[optB88-vdW] VTiGe4 (C2/m) (remark: doubtful: it includes the strain energy of another functional's geometry): enthalpy of formation = -0.13 eV atom⁻¹
[r2SCAN] Hg4Si3GeSe4 (Cm): enthalpy of formation = 0.01 eV atom⁻¹
[PET-MAD-S 1.6 (machine-learned potential)] Pd2CuZn (P4mm) (remark: doubtful: it relaxed to a cell whose proportions differ from the given one's by over 8%): enthalpy of formation = -0.27 eV atom⁻¹
[PBEsol] ScHf3N2S2 (P3m1): enthalpy of formation = -1.79 eV atom⁻¹
[PBEsol] Ga7N3Sb4 (R3): enthalpy of formation = -0.02 eV atom⁻¹
[r2SCAN] PbCdSn2Te4 (Pmmm): enthalpy of formation = -0.36 eV atom⁻¹
[PBEsol] K2RbTlI4 (P2/m): enthalpy of formation = -1.41 eV atom⁻¹
[HSE06] MoS3 (Imma): enthalpy of formation = -0.22 eV atom⁻¹ [measured: MoS3 (phase not stated): formation enthalpy = -0.6636 eV/atom (298 K)]